First-principles data

[Zn(C5H5N)(H2O)5]²⁺(aq) (octahedral, singlet, ligand bound by 1 ring N; ligand, in any protonation state: pyridine) was studied in B3LYP-D4/C-PCM with no outer waters, where its bond length from Zn to the ligand's ring N equals 2.086 Å, its shortest bond length from Zn to water equals 2.148 Å and its longest bond length from Zn to water equals 2.160 Å. Within rev-vdW-DF2, fluorine loss from adsorbed SiClF (SiClF* → SiCl* + F*) on the Si/Ti-terminated C54-TiSi2(131) slab with bulk axes a < b < c is found to have a F-Si distance in the transition state (breaking bond) of 2.23 Å, a magnitude of the transition state's imaginary frequency (rigid slab) of 166 cm-1, a net Bader charge on the adsorbate in the transition state of -0.92 e and a zero-point correction to the forward barrier of -0.02 eV. Within r²SCAN ΔSCF on r²SCAN+rVV10 geometries, a Cl atom (in Cl3Hf; bonded to Hf; Cl-Hf 2.38 Å) of reacted HfCl4 (split into Cl3Hf (on Al and Ru) and Cl (on Al and Ru)) on clean RuAl(110) slab (coverage 1.00 per nm²) (remark: not checked against measurements; other products may be lower) is found to have a core-level Cl 2p3/2 binding-energy shift (relative to Cl bonded to Hf in gaseous HfCl4, after adding the adsorbate-free surface's work function) of -2.77 eV, an initial-state part of the Cl 2p3/2 shift (relative to Cl bonded to Hf in gaseous HfCl4, after adding the adsorbate-free surface's work function) of -0.43 eV and a final-state (screening) part of the Cl 2p3/2 shift (relative to Cl bonded to Hf in gaseous HfCl4, after adding the adsorbate-free surface's work function) of -2.34 eV. Within r²SCAN + Landauer transport, Cl-for-Al substitution at the Σ7 [-111] (321) symmetrical tilt GB of NiAl (CsCl prototype) (1.09 solute atoms per nm²) (remark: this method missed its lab check on pure metals' clean boundaries; may not be converged) is found to have a specific resistance added to the clean boundary's of 0.136 fΩ m², a specific resistance of 0.875 fΩ m², a mean electron reflection probability of 47.7 % and a Landauer conductance per area of 0.5455 ×10¹⁵ S/m². Within a mean-field microkinetic model on optB88-vdW//rev-vdW-DF2 (worse than guessing on published processes), thermal ALD of PtSi on Si-terminated PtSi(011) (axes b < a < c) from Pt(CH2CHCH2)2, then SiH4 (doses: 10 Pa for 2 s then 100 Pa for 10 s, with 5 s purges) (remark: this model missed its lab check; growth from the precursor alone may be false; the model has no sink for the precursor's carbon, so any that stays limits growth; saturation is unsure, as dense layers rebuild the surface; no growth of PtSi, with solid C favoured; that may be false, as this functional puts deposition too far uphill; a gap in growth may be false, as a full layer can jam in the model) is found to have a net Pt growth per cycle (400 °C) of 0.023 atoms/nm² and a net Si growth per cycle (400 °C) of 0.023 atoms/nm². Within optB88-vdW//r²SCAN+rVV10, the reaction HfI4 → HfI3* + I* on amorphous WO3 with 4.1 OH per nm² (a model of tungsten's native oxide) (1.46 nm² cell) (remark: not checked against measurements; one patch of a glass that a learned potential made) is found to have a reaction energy (from the separated reactants to the adsorbed products) of -1.28 eV. Within GGA-PBEsol, Cu diffusion along the (11-21)[1-100] symmetric tilt grain boundary in hcp Ru (remark: the same calculation in r2SCAN missed its lab check) is found to have a segregation energy from its most stable site in bulk Ru (negative if bound) of -0.56 eV. Interstitial C in monoclinic HfO2 (P21/c) (net spin 0 μB at charge 0 and 1 μB at charge -1, in a metastable form at charge -1) was studied in HISS + one-dimensional multiphonon theory with HSE06 coupling (remark: a lower electronic state was found; one charge is never the lowest (negative U); such values missed their lab check badly, and real capture can be far faster), where its direct multiphonon capture cross-section at 300 K (electron capture at charge 0) equals 3.7e-16 cm². Si on Zr's site next to a vacancy of O in monoclinic ZrO2 (P21/c) (charge +2, on the O site with 4 Zr at 2.15 to 2.27 Å and the O site with 3 Zr at 2.05 to 2.16 Å) was studied in r²SCAN (remark: such values missed their lab check, which had only other elements), where its initial-state Zr 3d binding-energy shift from the perfect crystal (one atom 2.3 Å from the defect's centre) equals 0.52 eV, its initial-state Zr 3d binding-energy shift from the perfect crystal (one atom 2.9 Å from the defect's centre) equals 0.19 eV, its initial-state Zr 3d binding-energy shift from the perfect crystal (one atom 3.2 Å from the defect's centre) equals 0.31 eV, its initial-state Zr 3d binding-energy shift from the perfect crystal (one atom 3.4 Å from the defect's centre) equals 0.60 eV and its initial-state Zr 3d binding-energy shift from the perfect crystal (one atom 4.7 Å from the defect's centre) equals 0.64 eV. The reaction O-H* + O-MoF5* → (O)2MoF4* + HF (later ligand exchange; following O-H* + MoF6 → O-MoF5* + HF; the grafted Mo is bonded to one O of the surface) on hydroxylated α-Al2O3(0001), with 15.3 bridging OH per nm² (1.37 nm² cell) was studied in rev-vdW-DF2//r²SCAN+rVV10 (remark: r2SCAN+rVV10 missed its lab check on barriers; a higher saddle may lie on the way; a lower path may exist), where its activation barrier equals 1.46 eV and its reverse barrier (from the adsorbed products) equals 0.99 eV. a neutral Tc atom interacting with a neutral In atom in vacuum (lowest electronic state found, relative to the separate atoms) was studied in scalar-relativistic Hartree-Fock (remark: not checked against measurements), where its interaction energy (2.4 Å apart) equals 0.981 eV. The ligand transfer O* + Hhfac → O-H* + hfac*, which hands hfac to a top Si atom (originally bonded to 4 O) on amorphous SiO2 with a free OH coverage of 1.4 per nm² (1.45 nm² cell) was studied in r²SCAN+rVV10 (remark: one patch of a glass that a learned potential made; other bonds change too; the site is in a strained three-membered ring; the surface is metastable, as it has a lower form), where its length of the new O-Si bond in the product equals 1.66 Å and its length of the new H-O bond in the product equals 0.97 Å. silver in place of an titanium atom in amorphous Ti42Si8N50 (mean over sites) was studied in r²SCAN (remark: not checked against measurements; a learned potential made the glass; some hops differ from the host atom's; sites were chosen for an easy hop of the host's atom), where its binding energy to a neighbouring Ti vacancy (positive if they attract) equals -0.13 eV. Within r²SCAN+rVV10, Al- and Nb-codoped o-ZrO2 (Pca2₁), Al at 12.5% and Nb at 12.5% of the cation sublattice (stress-free, one quasi-random Zr24Al4Nb4O64 cell) is found to have a mean static permittivity (at fixed strain) of 27.8, a static permittivity along the long axis a (at fixed strain) of 20.1, a static permittivity along b (at fixed strain) of 30.3 and a static permittivity along the polar axis c (at fixed strain) of 33.0. HF2⁻-induced splitting of In(OH)2(H2O)-NHIn(OH)2(H2O) (InN model cluster) at its In–N bond under aqueous conditions (3 further explicit waters, etchant at 1 mol/L, a path on which the metal first binds the new group) was studied in LC-ωPBE-D3(BJ)/SMD//B3LYP-D4 (remark: this method missed its lab check; the change with temperature is unreliable; the metal has fewer neighbors than in many solids, so may react far more easily than its film; the metal may hold too few waters; ωB97M-V's barriers on metals are below measured ones; forms with a further bridge, which can be much lower, were left out), where its log10 of the Eyring rate per bond in s⁻¹ (80 °C, 1 mol/L of etchant) equals 1.9. Within r²SCAN + transition-state theory with a kT/h prefactor, regular O site near the interface between amorphous InGa3Zn2O8 and amorphous HfO2 on top of it (3.4 Å into the amorphous HfO2 from interface 1, total charge +1, reaction: O-H → H on another O, sought towards the channel's middle) (remark: one path at one site in one model; an end point may not be fully relaxed; may include a change elsewhere in the stack; not checked against measurements) is found to have a log10 of the zero-point-corrected forward rate per second (at 125 °C) of 5.6 and a log10 of the zero-point-corrected forward rate per second (at 400 °C) of 8.8. A zinc interstitial defect in zinc-blende gallium arsenide (charge +2, no free-carrier scattering, 1e20 defects/cm³) was studied in PBEsol (partly with r²SCAN force constants) + T-matrix and Boltzmann transport (remark: the same calculation in r2SCAN missed its lab check on dopants that give free carriers; the defect's scattering is probably a little low), where its mean phonon-defect scattering rate (0.5 THz) equals 0.031 ns⁻¹, its mean phonon-defect scattering rate (1 THz) equals 1.2 ns⁻¹, its mean phonon-defect scattering rate (1.5 THz) equals 75 ns⁻¹, its mean phonon-defect scattering rate (2 THz) equals 71 ns⁻¹, its mean phonon-defect scattering rate (3 THz) equals 45 ns⁻¹ and its mean phonon-defect scattering rate (4 THz) equals 48 ns⁻¹. the reaction step Ta(NH2)F4(ad) → Ta(HF)(NH)F3(ad) over ε-TaN(10-11) with nitrogen termination was studied in r²SCAN+rVV10//rev-vdW-DF2 (remark: this method puts whole depositions too far uphill), where its reaction energy (each species adsorbed separately) equals 0.89 eV. Within LDA, t-phase ZrO2 (P42/nmc) with 3.12% Sr (cation-site basis) and 1.56% compensating O vacancies (O-site basis) (clamped to the polar phase's (111) plane at +2% biaxial strain, in its own lowest orientation, one quasi-random Zr31SrO63 cell) (remark: the same calculation in r2SCAN+rVV10 missed its lab check; the tetragonal cell is distorted, and is tetragonal only on average) is found to have a mean static permittivity (at fixed strain) of 30.8, a static permittivity normal to the film (at fixed strain, with its fourfold axis at about 55° to the film's normal) of 26.6, a lowest principal static permittivity (at fixed strain) of 22.7, a middle principal static permittivity (at fixed strain) of 31.1 and a highest principal static permittivity (at fixed strain) of 38.4. Within rev-vdW-DF2, a single Ti impurity on a lattice site in the uppermost plane of the stepped (211) surface of Rh (remark: this method missed its lab check on pure metals) is found to have a substitution energy (Ti taken from solid Ti, Rh returned to solid Rh) of -2.18 eV and a segregation energy (from the like site 4.5 Å deep, negative if this site is favored) of 0.07 eV. Within r²SCAN+rVV10, the reaction Mo(C6H6)2 → C12H11Mo* + H* (by C-H scission) at a full inhibitor layer of (dimethylamino)trimethylsilane (bound by SiMe3(NMe2) → SiC5H14N* + ½ H2; 2.0 per nm²), less one molecule per cell, on clean (110) facet of Mo (1.54 nm² cell) (remark: not checked against measurements; a structure isn't fully relaxed) is found to have a transition-state energy (relative to the separated reactants) of -2.97 eV, a shift of the transition-state energy by the inhibitor (inhibited less uninhibited surface, each at its best site) of 0.38 eV and a reaction energy (from the separated reactants to the adsorbed products) of -3.64 eV. An O atom (bonded to 1 In and 2 Zn; 3.49 Å from the defect) at interstitial H (charge +1; as a hydroxyl; nearest metals In at 2.4 Å, In at 2.6 Å, Zn at 2.8 Å, Zn at 2.8 Å and Ga at 2.8 Å) in a-InGaZnO4 (cooling rate 270 K/ps) was studied in r²SCAN (remark: such values missed their lab check; a learned potential made the glass), where its quadrupole coupling C_Q of ¹⁷O equals 2.54 MHz and its field-gradient asymmetry η equals 0.47. Within r²SCAN+rVV10 on rev-vdW-DF2 geometries, an ordered monolayer of the aminosilane C12H29NSi (O-H* + R-SiMe2(NMe2) → O-SiMe2R* + HNMe2, R = octyl) on β-Si3N4(0001) with surface densities of 6.0 nm⁻² for OH and 6.0 nm⁻² for NH (2 molecules per nm², 1 per cell) (remark: not checked against measurements) is found to have a reaction energy per molecule (from the uncoated surface and the gas, negative if favourable) of -1.32 eV. the gas-phase oxidative addition CuCp + H2 → CuH2Cp was studied in PBE0-D3(BJ)//ωB97X-D3(BJ) (remark: the same calculation in ωB97M-V missed its lab check on transition metals' reaction enthalpies; a species has a lower, rearranged form; a species is a high-lying triplet, not what would really form), where its reaction enthalpy at 298 K equals 190.4 kJ/mol. An O atom (bonded to 3 In and 1 Ga; 2.64 Å from the defect) at an O vacancy (charge 0; the missing O was bonded to 3 In and 1 Zn; nearest metals Zn at 1.8 Å, In at 2.1 Å, In at 2.6 Å, In at 2.7 Å and Ga at 3.1 Å) in amorphous 4:2:3 indium-gallium-zinc oxide was studied in r²SCAN (remark: not checked against measurements; a learned potential made the glass; with the core hole its sign may differ), where its initial-state O 1s binding-energy shift (relative to its element's mean in the defect-free film) equals 0.08 eV and its initial-state O 1s binding-energy shift (relative to the same atom without the defect) equals 0.14 eV. Methoxo(methyl)bis(methylcyclopentadienyl)hafnium adsorbed on a full inhibitor layer of (dimethylamino)trimethylsilane (bound by SiMe3(NMe2) → SiC5H14N* + ½ H2; 2.0 per nm²), less one molecule per cell, on bare W(110) (1.48 nm² cell) was studied in r²SCAN+rVV10, where its shortest distance from the molecule's C to the surface's W equals 2.13 Å, its height of the precursor's Hf above the undisturbed layer's top heavy atom equals -0.4 Å and its net Bader charge of the adsorbed molecule equals -1.29 e. Si_Hf point defect in suspended monolayer 1T-HfS2 was studied in r²SCAN+rVV10 with spin–orbit coupling (remark: such values missed their lab check), where its transition level above valence band (+2/0) equals -0.27 eV, its transition level below conduction band (+2/0) equals 1.84 eV and its transition level relative to the vacuum level (+2/0) equals -6.92 eV. Within optB88-vdW//rev-vdW-DF2, C2H5 adsorbed on Si-terminated hexagonal MoSi2(10-11) (remark: the same calculation in rev-vdW-DF2 missed its lab check) is found to have a formation energy (against CH4(g) and H2(g)) of 0.58 eV. An O atom (bonded to C and Ti; one of 2 alike) of intact adsorbed Ti(OMe)4 on clean Si(100)-p(2×2) with buckled dimers (coverage 0.85 per nm²) was studied in r²SCAN on r²SCAN+rVV10 geometries, where its Bader charge of O (ground state) equals -1.11 e and its range of the initial-state O 1s shifts over the like atoms (highest less lowest) equals 0.06 eV. gaseous RhBr2 (name: rhodium dibromide) was studied in PBE0-D3(BJ)//ωB97X-D3(BJ) (remark: not checked against measurements; a ground state's spin is unsure), where its adiabatic ionization energy equals 9.54 eV. Within HSE, an arsenic atom occupying a sulfur lattice site in ordered GeSe0.75S0.25 (No. 2) (an ordered alloy, with the pure elements as reservoirs) (remark: not checked against measurements) is found to have a formation energy with Fermi level in mid gap of 0.90 eV, a most stable charge with Fermi level in mid gap of -1 e, a formation energy with Fermi level at valence band top (charge 0) of 1.50 eV and a formation energy with Fermi level at valence band top (charge -1) of 1.63 eV. An O atom (bonded to 3 In at 2.06 to 2.11 Å) in In2O3 (amorphous) (defect-free, quenched sample 4) was studied in HSE06 on r²SCAN geometries (remark: such values missed their lab check; a learned potential made the glass), where its quadrupole coupling C_Q of ¹⁷O equals 6.36 MHz.